Relaxed structures from a DFT study of the reaction ZnEt* → Zn* + Et* (further dissociation; following ZnEt2 → ZnEt* + Et*; the grafted Zn is bonded to three Cu of the surface) on bare Cu(111)

They can include metastable forms and reference structures, such as a clean host or a free molecule. Learned potentials proposed many of the starting structures, and made any amorphous part.

A slab (C4Cu64H10Zn), relaxed in r2SCAN+rVV10 with the first 32 atoms held:
79
Lattice="10.07 0 0 -5.035 8.7209 0 0 0 25" pbc="T T F"
Cu 0 1.454 6
Cu 2.518 1.454 6
Cu 5.035 1.454 6
Cu 7.553 1.454 6
Cu -1.259 3.634 6
Cu 1.259 3.634 6
Cu 3.776 3.634 6
Cu 6.294 3.634 6
Cu -2.517 5.814 6
Cu 0 5.814 6
Cu 2.517 5.814 6
Cu 5.035 5.814 6
Cu -3.776 7.994 6
Cu -1.259 7.994 6
Cu 1.259 7.994 6
Cu 3.776 7.994 6
Cu 1.259 0.727 8.056
Cu 3.776 0.727 8.056
Cu 6.294 0.727 8.056
Cu 8.811 0.727 8.056
Cu 0 2.907 8.056
Cu 2.517 2.907 8.056
Cu 5.035 2.907 8.056
Cu 7.552 2.907 8.056
Cu -1.259 5.087 8.056
Cu 1.259 5.087 8.056
Cu 3.776 5.087 8.056
Cu 6.294 5.087 8.056
Cu -2.518 7.267 8.056
Cu 0 7.267 8.056
Cu 2.518 7.267 8.056
Cu 5.035 7.267 8.056
Cu 2.508 0.006 10.103
Cu 5.028 0.002 10.094
Cu 7.548 0.022 10.134
Cu 1.256 2.19 10.096
Cu 3.767 2.193 10.097
Cu 6.288 2.186 10.108
Cu 8.802 2.186 10.111
Cu -0.025 4.353 10.133
Cu 2.511 4.367 10.073
Cu 5.058 4.351 10.123
Cu 7.545 4.364 10.109
Cu -1.264 6.547 10.094
Cu 1.255 6.543 10.086
Cu 3.77 6.544 10.07
Cu 6.278 6.543 10.099
Cu 5.024 8.717 10.099
Cu 0.02 1.443 12.1
Cu 4.993 1.444 12.109
Cu 2.508 1.465 12.146
Cu 1.26 3.644 12.14
Cu 3.773 3.643 12.13
Cu -0.011 5.83 12.13
Cu 2.499 5.831 12.099
Cu 5.024 5.82 12.145
Cu -2.53 5.856 12.11
Cu -3.787 8.001 12.145
Cu -1.272 8.002 12.14
Cu 1.238 7.996 12.13
Cu 7.528 1.457 12.197
Cu 6.32 3.619 12.242
Cu -1.277 3.653 12.202
Cu 3.77 7.985 12.15
C 7.609 2.871 13.936
Zn 3.68 5.193 14.119
H 7.736 1.796 14.177
H -1.467 3.295 14.182
H 5.603 3.014 14.806
H 6.504 4.532 14.836
C 6.598 3.448 14.934
H 1.566 3.555 15.495
H 3.05 2.633 15.636
H 6.916 3.236 15.962
C 3.305 4.773 15.995
C 2.5 3.478 16.06
H 2.748 5.61 16.427
H 4.246 4.689 16.545
H 2.235 3.21 17.089

A slab (C4Cu64H10Zn), relaxed in r2SCAN+rVV10 with the first 32 atoms held:
79
Lattice="10.07 0 0 -5.035 8.7209 0 0 0 25" pbc="T T F"
Cu 0 1.454 6
Cu 2.518 1.454 6
Cu 5.035 1.454 6
Cu 7.553 1.454 6
Cu -1.259 3.634 6
Cu 1.259 3.634 6
Cu 3.776 3.634 6
Cu 6.294 3.634 6
Cu -2.517 5.814 6
Cu 0 5.814 6
Cu 2.517 5.814 6
Cu 5.035 5.814 6
Cu -3.776 7.994 6
Cu -1.259 7.994 6
Cu 1.259 7.994 6
Cu 3.776 7.994 6
Cu 1.259 0.727 8.056
Cu 3.776 0.727 8.056
Cu 6.294 0.727 8.056
Cu 8.811 0.727 8.056
Cu 0 2.907 8.056
Cu 2.517 2.907 8.056
Cu 5.035 2.907 8.056
Cu 7.552 2.907 8.056
Cu -1.259 5.087 8.056
Cu 1.259 5.087 8.056
Cu 3.776 5.087 8.056
Cu 6.294 5.087 8.056
Cu -2.518 7.267 8.056
Cu 0 7.267 8.056
Cu 2.518 7.267 8.056
Cu 5.035 7.267 8.056
Cu 5.03 0.004 10.085
Cu 7.565 0.014 10.149
Cu 1.263 2.185 10.081
Cu 3.767 2.189 10.09
Cu 6.282 2.184 10.095
Cu 8.795 2.188 10.101
Cu -0.026 4.36 10.123
Cu 2.515 4.365 10.063
Cu 7.543 4.361 10.097
Cu 1.253 6.541 10.088
Cu 3.773 6.541 10.105
Cu 6.287 6.545 10.092
Cu -1.258 6.551 10.089
Cu -2.553 8.709 10.137
Cu 5.028 8.716 10.089
Cu 5.056 4.369 10.163
Cu 4.998 1.439 12.105
Cu 0.01 1.468 12.063
Cu 2.506 1.465 12.139
Cu 1.223 3.621 12.101
Cu 3.79 3.627 12.132
Cu -2.494 5.841 12.077
Cu 2.494 5.832 12.102
Cu -1.265 7.999 12.125
Cu 1.242 7.998 12.128
Cu 7.52 1.461 12.184
Cu -1.281 3.649 12.2
Cu 6.335 3.612 12.229
Cu -0.002 5.828 12.15
Cu 5.051 5.819 12.184
Cu -3.822 7.978 12.227
Cu 3.778 8.018 12.187
C 7.558 2.95 13.95
Zn 2.429 4.347 14.022
C 5.137 7.386 13.967
H 7.57 1.876 14.214
H -1.479 3.279 14.181
H 5.023 6.319 14.224
H 4.141 7.808 14.203
H 1.22 0.361 14.791
H 5.576 3.381 14.792
H 6.68 4.757 14.803
H -2.92 7.568 14.813
C 6.621 3.672 14.927
C -3.915 8.003 14.937
H 6.897 3.443 15.963
H -4.226 7.833 15.976

A slab (C4Cu64H10Zn), relaxed in r2SCAN+rVV10 with the first 32 atoms held:
79
Lattice="10.07 0 0 -5.035 8.7209 0 0 0 25" pbc="T T F"
Cu 0 1.454 6
Cu 2.518 1.454 6
Cu 5.035 1.454 6
Cu 7.553 1.454 6
Cu -1.259 3.634 6
Cu 1.259 3.634 6
Cu 3.776 3.634 6
Cu 6.294 3.634 6
Cu -2.517 5.814 6
Cu 0 5.814 6
Cu 2.517 5.814 6
Cu 5.035 5.814 6
Cu -3.776 7.994 6
Cu -1.259 7.994 6
Cu 1.259 7.994 6
Cu 3.776 7.994 6
Cu 1.259 0.727 8.056
Cu 3.776 0.727 8.056
Cu 6.294 0.727 8.056
Cu 8.811 0.727 8.056
Cu 0 2.907 8.056
Cu 2.517 2.907 8.056
Cu 5.035 2.907 8.056
Cu 7.552 2.907 8.056
Cu -1.259 5.087 8.056
Cu 1.259 5.087 8.056
Cu 3.776 5.087 8.056
Cu 6.294 5.087 8.056
Cu -2.518 7.267 8.056
Cu 0 7.267 8.056
Cu 2.518 7.267 8.056
Cu 5.035 7.267 8.056
Cu 5.034 0.003 10.085
Cu 1.264 2.187 10.083
Cu 3.769 2.188 10.09
Cu 6.283 2.184 10.093
Cu 8.796 2.187 10.1
Cu -0.029 4.36 10.124
Cu 2.514 4.364 10.066
Cu 7.542 4.36 10.093
Cu 1.254 6.539 10.09
Cu 3.767 6.539 10.1
Cu 6.282 6.547 10.1
Cu -1.257 6.551 10.088
Cu -2.546 8.714 10.131
Cu 5.028 8.717 10.09
Cu 7.575 0.005 10.157
Cu 5.055 4.37 10.162
Cu 5.001 1.437 12.105
Cu 0.003 1.472 12.066
Cu 2.508 1.474 12.147
Cu 1.213 3.621 12.103
Cu 3.787 3.622 12.128
Cu -2.504 5.843 12.071
Cu 2.482 5.826 12.111
Cu -1.263 8.001 12.128
Cu 1.246 7.994 12.125
Cu 7.52 1.452 12.165
Cu 6.329 3.617 12.229
Cu -1.291 3.65 12.201
Cu -0.01 5.829 12.151
Cu 5.016 5.819 12.181
Cu -3.797 8.014 12.205
Cu 3.813 7.988 12.224
C 7.53 2.994 13.951
Zn 2.436 4.319 14.025
C 5.088 7.422 13.963
H 7.48 1.922 14.209
H -1.491 3.266 14.18
H 5.037 6.355 14.233
H -3.94 7.703 14.213
H 3.107 7.989 14.735
H 9.34 0.563 14.785
H 5.574 3.546 14.789
H 6.769 4.844 14.82
C 6.636 3.765 14.932
C 4.166 8.207 14.906
H 6.89 3.502 15.966
H 4.385 7.958 15.951

A slab (C4Cu64H10Zn), relaxed in r2SCAN+rVV10 with the first 32 atoms held:
79
Lattice="10.07 0 0 -5.035 8.7209 0 0 0 25" pbc="T T F"
Cu 0 1.454 6
Cu 2.518 1.454 6
Cu 5.035 1.454 6
Cu 7.553 1.454 6
Cu -1.259 3.634 6
Cu 1.259 3.634 6
Cu 3.776 3.634 6
Cu 6.294 3.634 6
Cu -2.517 5.814 6
Cu 0 5.814 6
Cu 2.517 5.814 6
Cu 5.035 5.814 6
Cu -3.776 7.994 6
Cu -1.259 7.994 6
Cu 1.259 7.994 6
Cu 3.776 7.994 6
Cu 1.259 0.727 8.056
Cu 3.776 0.727 8.056
Cu 6.294 0.727 8.056
Cu 8.811 0.727 8.056
Cu 0 2.907 8.056
Cu 2.517 2.907 8.056
Cu 5.035 2.907 8.056
Cu 7.552 2.907 8.056
Cu -1.259 5.087 8.056
Cu 1.259 5.087 8.056
Cu 3.776 5.087 8.056
Cu 6.294 5.087 8.056
Cu -2.518 7.267 8.056
Cu 0 7.267 8.056
Cu 2.518 7.267 8.056
Cu 5.035 7.267 8.056
Cu 2.509 0.037 10.138
Cu 7.539 0.022 10.124
Cu 1.259 2.188 10.089
Cu 3.768 2.183 10.093
Cu 6.288 2.187 10.097
Cu 8.797 2.19 10.101
Cu -0.007 4.342 10.15
Cu 2.515 4.362 10.104
Cu 7.543 4.368 10.095
Cu -1.265 6.543 10.085
Cu 1.255 6.545 10.088
Cu 3.771 6.54 10.063
Cu 6.282 6.544 10.09
Cu -0.009 8.716 10.089
Cu 5.032 8.714 10.081
Cu 5.04 4.338 10.159
Cu -0.01 1.435 12.063
Cu 5.021 1.42 12.079
Cu -0.014 5.827 12.128
Cu 2.489 5.823 12.099
Cu 5.049 5.804 12.131
Cu -2.522 5.854 12.105
Cu -3.792 7.997 12.137
Cu -1.267 7.999 12.127
Cu 1.245 7.988 12.15
Cu 3.769 8.028 12.104
Cu 2.506 1.503 12.232
Cu 7.528 1.464 12.2
Cu 1.238 3.619 12.187
Cu 3.784 3.622 12.175
Cu 6.334 3.609 12.228
Cu -1.283 3.657 12.184
C 7.522 2.885 13.95
C 2.418 2.744 13.97
Zn 3.74 6.607 14.021
H 7.745 1.825 14.181
H 3.304 3.343 14.236
H -1.608 3.404 14.215
H 1.576 3.43 14.19
H 3.161 0.869 14.833
H 1.407 0.983 14.792
H 5.516 2.76 14.801
H 6.17 4.398 14.792
C 2.323 1.561 14.946
C 6.431 3.344 14.926
H 2.323 1.92 15.982
H 6.766 3.216 15.963

A slab (C4Cu64H10Zn), relaxed in r2SCAN+rVV10 with the first 32 atoms held:
79
Lattice="10.07 0 0 -5.035 8.7209 0 0 0 25" pbc="T T F"
Cu 0 1.454 6
Cu 2.518 1.454 6
Cu 5.035 1.454 6
Cu 7.552 1.454 6
Cu -1.259 3.634 6
Cu 1.259 3.634 6
Cu 3.776 3.634 6
Cu 6.294 3.634 6
Cu -2.518 5.814 6
Cu 0 5.814 6
Cu 2.518 5.814 6
Cu 5.035 5.814 6
Cu -3.776 7.994 6
Cu -1.259 7.994 6
Cu 1.259 7.994 6
Cu 3.776 7.994 6
Cu 1.259 0.727 8.056
Cu 3.776 0.727 8.056
Cu 6.294 0.727 8.056
Cu 8.811 0.727 8.056
Cu 0 2.907 8.056
Cu 2.518 2.907 8.056
Cu 5.035 2.907 8.056
Cu 7.552 2.907 8.056
Cu -1.259 5.087 8.056
Cu 1.259 5.087 8.056
Cu 3.776 5.087 8.056
Cu 6.294 5.087 8.056
Cu -2.518 7.267 8.056
Cu 0 7.267 8.056
Cu 2.518 7.267 8.056
Cu 5.035 7.267 8.056
Cu 5.031 0.002 10.089
Cu 10.062 -0.001 10.089
Cu 1.259 2.188 10.082
Cu 3.77 2.187 10.089
Cu 6.282 2.183 10.095
Cu 8.794 2.188 10.106
Cu -0.022 4.356 10.124
Cu 2.513 4.364 10.077
Cu 7.545 4.358 10.1
Cu -1.258 6.55 10.084
Cu 1.253 6.543 10.078
Cu 3.776 6.546 10.095
Cu 6.285 6.544 10.09
Cu -2.554 8.709 10.131
Cu 7.562 0.015 10.156
Cu 5.057 4.368 10.168
Cu 4.991 1.442 12.103
Cu 0.012 1.476 12.071
Cu 2.505 1.455 12.126
Cu 1.258 3.614 12.131
Cu 3.764 3.635 12.138
Cu -2.502 5.839 12.075
Cu -0.028 5.842 12.132
Cu 2.518 5.823 12.08
Cu -1.273 8.005 12.125
Cu 1.239 7.991 12.144
Cu 7.515 1.463 12.191
Cu 6.327 3.61 12.226
Cu -1.273 3.651 12.214
Cu 5.052 5.823 12.18
Cu -3.825 7.979 12.22
Cu 3.778 8.023 12.182
C 5.103 7.307 13.944
C 7.481 2.907 13.955
Zn 1.293 5.121 14.02
H 7.524 1.83 14.208
H -1.577 3.27 14.211
H 4.924 6.242 14.185
H 4.135 7.782 14.196
H 1.295 0.193 14.793
H 5.463 3.244 14.758
H 6.506 4.666 14.806
H -2.943 7.348 14.784
C 6.491 3.579 14.918
C -3.908 7.842 14.92
H 6.756 3.352 15.958
H -4.225 7.675 15.957
